[DFT-LDA] RuIrPd (P3m1), (112̄0) surface plane, thickness t = 8.1 Å (remark: doubtful: it includes the strain energy of another functional's geometry): γ_surf = 3.38 J/m^2
[r²SCAN+SOC] ordered Cd₀.₅Zn₀.₅O (Cmc2₁), (010) surface plane, thickness t = 6.3 Å (remark: doubtful: it includes the strain energy of another functional's geometry): γ_surf = 1.22 J/m^2
[HSE] Ba₂MgSn₆ (P3̄m1), (112̄0) surface plane, thickness t = 6.9 Å (remark: doubtful: it includes the strain energy of another functional's geometry): γ_surf = 0.53 J/m^2
[r²SCAN+rVV10] HfZrCS (R3m), (11-20) surface, 10.1 Å film: γ_surf = 2.71 J/m^2
[HISS+SOC] Pt₄Ag (I4/m), (110) surface plane, thickness t = 13.3 Å (remark: doubtful: it includes the strain energy of another functional's geometry): γ_surf = 2.42 J/m^2
[r²SCAN] NbVFe₂ (P4/mmm), (110) surface plane, thickness t = 3.9 Å (remark: doubtful: it includes the strain energy of another functional's geometry): γ_surf = 2.33 J/m^2
[GGA-PBEsol] ZrCo2P2 (P-3m1), (11-20) surface, 3.6 Å film: γ_surf = 2.08 J/m^2
[r²SCAN+SOC] Ti2NbPd (P4/mmm), (110) surface, 6.7 Å film (remark: doubtful: it includes the strain energy of another functional's geometry): γ_surf = 2.13 J/m^2